Computed values

Formula, System, Method, Remark, d_min(Si_ads-O_surf) [Å], Largest-magnitude change in Si-H bond length on adsorption (signed) [Å]
SiH₃ on bare alpha-Al₂O₃(0001), associative (non-dissociative) adsorption at 0.73 nm⁻², r2SCAN+rVV10, "at best metastable, as a reacted form is lower in r2SCAN+rVV10", 1.69, 0.021